DFT results

1. O-deficient, Al-doped monoclinic Hf0.25Zr0.75O2 (P21/c), 12.5% of cation sites holding Al and 3.12% of O sites empty for charge neutrality, unstressed, disorder represented by a single Zr21Hf7Al4O62 quasirandom cell: LDA mean static permittivity (at fixed strain) 18.6, lowest principal static permittivity (at fixed strain) 15.5, middle principal static permittivity (at fixed strain) 19.7, highest principal static permittivity (at fixed strain) 20.6
2. sulfur-substituted monoclinic HfO2, space group P21/c, with S on 6.25% of anion sites, supercell of Hf32O60S4, σij = 0 for all components: LDA mean static permittivity (at fixed strain) 19.5, lowest principal static permittivity (at fixed strain) 16.4, middle principal static permittivity (at fixed strain) 20.0, highest principal static permittivity (at fixed strain) 22.1
3. (Sc, V) co-doped monoclinic Hf0.5Zr0.5O2 (P21/c) with 9.38% Sc and 9.38% V on the cation sites, unstressed, disorder represented by a single Hf13Zr13Sc3V3O64 quasirandom cell: HSE06 mean static permittivity (at fixed strain) 21.3, lowest principal static permittivity (at fixed strain) 16.1, middle principal static permittivity (at fixed strain) 22.1, highest principal static permittivity (at fixed strain) 25.8
4. SrZrO3 (perovskite, 8 f.u. cell, 1 Si in place of Zr), T = 0 K, single domain, constant-strain conditions, stress-free R-3 geometry, pseudo-cubic c ≥ b ≥ a: LDA (remark: the same calculation in r2SCAN+rVV10 missed its lab check) mean static permittivity 44.9, static permittivity along a 44.9, static permittivity along b 44.9, static permittivity along c 44.9
5. tetragonal polymorph of HfO2 (P42/nmc) with 3.12% of its cation sites taken by Y and 3.12% by V, unstressed, disorder represented by a single Hf30YVO64 quasirandom cell: LDA (remark: the same calculation in r2SCAN+rVV10 missed its lab check; the tetragonal cell is distorted, and is tetragonal only on average; the cell is held, and may deform if free; linear only in small fields) mean static permittivity (at fixed strain) 41.4, lowest principal static permittivity (at fixed strain) 20.4, middle principal static permittivity (at fixed strain) 40.6, highest principal static permittivity (at fixed strain) 63.3
6. monoclinic (P21/c) HfO2 with Ba on 6.25% of the cation sites and Ta on 12.5% of the cation sites, stress-free, one quasi-random Hf26Ta4Ba2O64 cell: HSE06 mean static permittivity (at fixed strain) 20.3, lowest principal static permittivity (at fixed strain) 16.0, middle principal static permittivity (at fixed strain) 20.9, highest principal static permittivity (at fixed strain) 24.0
7. monoclinic (P21/c) HfO2 with Sn on 6.25% of the cation sites, clamped to the polar phase's (001) plane at 0% biaxial strain, in its own lowest orientation, one quasi-random Hf30Sn2O64 cell: LDA (remark: not checked against measurements) mean static permittivity (at fixed strain) 17.3, static permittivity normal to the film (at fixed strain, with its long axis along the film's normal and its twofold axis in the film's plane) 14.5, mean optical permittivity 5.01, lowest principal static permittivity (at fixed strain) 14.2, middle principal static permittivity (at fixed strain) 18.4, highest principal static permittivity (at fixed strain) 19.4
8. tetragonal polymorph of HfO2 (P42/nmc) with 9.38% of its cation sites taken by Sc and 9.38% by V, unstressed, disorder represented by a single Hf26Sc3V3O64 quasirandom cell: HSE06 (remark: the same calculation in r2SCAN+rVV10 missed its lab check; the tetragonal cell is distorted, and is tetragonal only on average; the cell is held, and may deform if free; linear only in small fields) mean static permittivity (at fixed strain) 38.7, lowest principal static permittivity (at fixed strain) 20.8, middle principal static permittivity (at fixed strain) 42.1, highest principal static permittivity (at fixed strain) 53.2
9. anatase-type TiO2 with Ti-site co-doping by 1 Ga and 1 Sb per 16 formula units, lowest-energy arrangement found, stress-free, space group Pm, axes of the ideal anatase cell with a ≤ b, single domain at 0 K, clamped strain: LDA (remark: the same calculation in r2SCAN+rVV10 missed its lab check) mean static permittivity 38.4, static permittivity along a 45.8, static permittivity along b 45.5, static permittivity along c 23.8
10. Ruddlesden-Popper Sr5Ti4O13 with 1 Ca for Sr in 2 formula units, stress-free, space group P1, the ideal Ruddlesden-Popper cell's axes a ≤ b, single domain at 0 K and fixed strain: PBEsol (remark: the same calculation in r2SCAN+rVV10 missed its lab check; a very soft mode makes the permittivity uncertain along one axis; functionals disagree over twofold along one direction; the cell is polar, so this may be a frozen ferroelectric's response) mean static permittivity 530, static permittivity along a 1140, static permittivity along b 408, static permittivity along c 54.7
11. HfO2:Al,H (P21/c monoclinic) with 6.25% cation-site Al and 3.12% anion-site H, unstressed, disorder represented by a single Hf30Al2O62H2 quasirandom cell: r2SCAN+rVV10 mean static permittivity (at fixed strain) 16.9, lowest principal static permittivity (at fixed strain) 14.1, middle principal static permittivity (at fixed strain) 17.4, highest principal static permittivity (at fixed strain) 19.2
12. HfO2 (tetragonal, P42/nmc) with 3.12% of the anions replaced by Se, supercell of Hf32O62Se2, σij = 0 for all components: LDA (remark: the same calculation in r2SCAN+rVV10 missed its lab check; the tetragonal cell is distorted, and is tetragonal only on average) mean static permittivity (at fixed strain) 31.9, lowest principal static permittivity (at fixed strain) 20.3, middle principal static permittivity (at fixed strain) 36.5, highest principal static permittivity (at fixed strain) 38.9
13. (Mg, W) co-doped monoclinic Hf0.5Zr0.5O2 (P21/c) with 6.25% Mg and 6.25% W on the cation sites, unstressed, disorder represented by a single Hf14Zr14Mg2W2O64 quasirandom cell: PBEsol mean static permittivity (at fixed strain) 20.5, lowest principal static permittivity (at fixed strain) 16.7, middle principal static permittivity (at fixed strain) 21.5, highest principal static permittivity (at fixed strain) 23.3
14. rutile TiO2 with 2 Y for Ti and 1 Mo for Ti in 16 formula units, lowest arrangement found, stress-free, space group P1, the ideal rutile cell's axes a ≤ b, single domain at 0 K and fixed strain: PBEsol (remark: the same calculation in r2SCAN+rVV10 missed its lab check; the rutile cell is partly reconstructed; the rutile cell can't hold a distortion that may lower it; the cell is polar, so this may be a frozen ferroelectric's response; undoped rutile TiO2 comes out much too soft) mean static permittivity 153, static permittivity along a 132, static permittivity along b 127, static permittivity along c 200
15. Ag-doped, O-deficient tetragonal HfO2 (P42/nmc) with Ag on 6.25% of cation sites and compensating vacancies on 4.69% of O sites, unstressed, disorder represented by a single Hf30Ag2O61 quasirandom cell: r2SCAN (remark: the same calculation in r2SCAN+rVV10 missed its lab check; the tetragonal cell is distorted, and is tetragonal only on average) mean static permittivity (at fixed strain) 30.2, lowest principal static permittivity (at fixed strain) 22.7, middle principal static permittivity (at fixed strain) 26.2, highest principal static permittivity (at fixed strain) 41.7
16. anatase-type TiO2 with Ti-site co-doping by 1 B and 1 Ta per 16 formula units, most stable ordering identified (P1), optimized at zero stress, undistorted anatase axes labeled so that a ≤ b, single-domain state at 0 K and fixed strain: PBEsol (remark: the same calculation in r2SCAN+rVV10 missed its lab check; the cell is polar, so this may be a frozen ferroelectric's response) mean static permittivity 46.5, static permittivity along a 56.3, static permittivity along b 56.9, static permittivity along c 26.4
17. polar o-HfO2 with 12.5% of the cations replaced by Y and 3.12% of the O sites left vacant as compensation, (001) thin film under +2% biaxial strain, one quasirandom Hf28Y4O62 supercell: PBEsol (remark: not checked against measurements) mean static permittivity (at fixed strain) 25.2, static permittivity normal to the film (at fixed strain) 27.0, mean optical permittivity 4.96, static permittivity along the long axis a (at fixed strain) 21.4, static permittivity along b (at fixed strain) 27.2, static permittivity along the polar axis c (at fixed strain) 27.0
18. perovskite BaTiO3 supercell of 8 formula units with 1 Ti replaced by Zn and 1 O removed, lowest-energy config. found, zero-stress cell, s.g. Cm, pc axes a ≤ b ≤ c, monodomain, const. strain, 0 K: r2SCAN+rVV10 with PBEsol's Born charges and ε∞ (remark: this method missed its lab check; the cell is polar, so this may be a frozen ferroelectric's response) mean static permittivity 67.0, static permittivity along a 84.4, static permittivity along b 84.4, static permittivity along c 32.3
19. tetragonal polymorph of HfO2 (P42/nmc) with 12.5% of its cation sites taken by Y and 6.25% by Mo, unstressed, disorder represented by a single Hf26Y4Mo2O64 quasirandom cell: r2SCAN+rVV10 (remark: this method missed its lab check; the tetragonal cell is distorted, and is tetragonal only on average) mean static permittivity (at fixed strain) 29.1, lowest principal static permittivity (at fixed strain) 23.5, middle principal static permittivity (at fixed strain) 30.1, highest principal static permittivity (at fixed strain) 33.6
20. (Al, Mo) co-doped monoclinic HfO2 (P21/c) with 6.25% Al and 3.12% Mo on the cation sites, unstressed, disorder represented by a single Hf29Al2MoO64 quasirandom cell: PBEsol mean static permittivity (at fixed strain) 19.0, lowest principal static permittivity (at fixed strain) 15.6, middle principal static permittivity (at fixed strain) 19.6, highest principal static permittivity (at fixed strain) 21.8
21. (Nd, Al) co-substituted perovskite BaTiO3 (2 Nd on Ba sites and 2 Al on Ti sites per 8 formula units), one quasirandom supercell, unstressed, monoclinic Cm, pseudocubic a ≤ b ≤ c, single domain at T = 0 K under constant strain: r2SCAN+rVV10 with PBEsol's Born charges and ε∞ (remark: this method missed its lab check; the cell is polar, so this may be a frozen ferroelectric's response) mean static permittivity 123, static permittivity along a 237, static permittivity along b 66.8, static permittivity along c 66.8
22. (W + N)-doped rutile TiO2 (16-f.u. cell, 1 Ti replaced with W, 2 O replaced with N), most stable configuration found, relaxed to zero stress, Fmm2, undistorted rutile axes a ≤ b, single-domain at 0 K, fixed strain: r2SCAN+rVV10 with PBEsol's Born charges and ε∞ (remark: this method missed its lab check; a very soft mode makes the permittivity uncertain along one axis; functionals disagree over twofold along one direction; the cell is polar, so this may be a frozen ferroelectric's response; undoped rutile TiO2 comes out much too soft) mean static permittivity 680, static permittivity along a 870, static permittivity along b 870, static permittivity along c 295
23. (Nd, Al) co-substituted perovskite SrTiO3 (4 Nd on Sr sites and 4 Al on Ti sites per 8 formula units), one special quasirandom structure, stress-free, SG Cc, pseudocubic axes a ≤ b ≤ c, single domain, 0 K, clamped: LDA (remark: the same calculation in r2SCAN+rVV10 missed its lab check; omits the quantum motion that keeps real SrTiO3 non-polar) mean static permittivity 39.0, static permittivity along a 38.8, static permittivity along b 39.2, static permittivity along c 39.2
24. (Ba, Mo) co-doped monoclinic ZrO2 (P21/c) with 3.12% Ba and 3.12% Mo on the cation sites, unstressed, disorder represented by a single Zr30BaMoO64 quasirandom cell: r2SCAN+rVV10 mean static permittivity (at fixed strain) 21.5, lowest principal static permittivity (at fixed strain) 17.5, middle principal static permittivity (at fixed strain) 22.7, highest principal static permittivity (at fixed strain) 24.4
25. (110)-oriented BaTiO3/BaSnO3 perovskite superlattice, 3 and 1 cation planes in turn, stress-free, space group Pmm2, pseudocubic axes a ≤ b, single domain at 0 K and fixed strain: LDA (remark: the same calculation in r2SCAN+rVV10 missed its lab check; the cell is polar, so this may be a frozen ferroelectric's response) mean static permittivity 66.8, static permittivity normal to the layers 61.3, static permittivity along a 86.5, static permittivity along b 86.5, static permittivity along c 27.4
26. (In + F)-doped rutile TiO2 (16-f.u. cell, 1 Ti replaced with In, 1 O replaced with F), clamped single-domain crystal at 0 K, lowest-energy atomic arrangement found, optimized at zero stress, space group Cm, referred to ideal rutile axes a ≤ b: r2SCAN+rVV10 with PBEsol's Born charges and ε∞ (remark: this method missed its lab check; a very soft mode makes the permittivity uncertain along one axis; functionals disagree on how polar it is; the cell is polar, so this may be a frozen ferroelectric's response; undoped rutile TiO2 comes out much too soft) mean static permittivity 381, static permittivity along a 246, static permittivity along b 246, static permittivity along c 650
27. rutile TiO2 with 1 Lu for Ti and 1 Ta for Ti in 16 formula units, lowest arrangement found, stress-free, space group Cm, the ideal rutile cell's axes a ≤ b, single domain at 0 K and fixed strain: r2SCAN+rVV10 with PBEsol's Born charges and ε∞ (remark: this method missed its lab check; the rutile cell can't hold a distortion that may lower it; a very soft mode makes the permittivity uncertain along one axis; functionals disagree on how polar it is; the cell is polar, so this may be a frozen ferroelectric's response; undoped rutile TiO2 comes out much too soft) mean static permittivity 407, static permittivity along a 369, static permittivity along b 369, static permittivity along c 484
28. N/H anion-codoped Pca21 ZrO2, N on 1.56% and H on 1.56% of the anion sublattice, supercell of Zr32O62NH, σij = 0 for all components: HSE06 mean static permittivity (at fixed strain) 24.7, static permittivity along the long axis a (at fixed strain) 21.2, static permittivity along b (at fixed strain) 26.0, static permittivity along the polar axis c (at fixed strain) 26.8
29. aluminum and titanium co-doped monoclinic Hf0.5Zr0.5O2 (P21/c) on 6.25% and 3.12% of cation sites respectively, with 1.56% of O sites vacant for charge compensation, unstressed, disorder represented by a single Zr15Hf14Al2TiO63 quasirandom cell: r2SCAN+rVV10 mean static permittivity (at fixed strain) 19.0, lowest principal static permittivity (at fixed strain) 15.6, middle principal static permittivity (at fixed strain) 19.4, highest principal static permittivity (at fixed strain) 21.9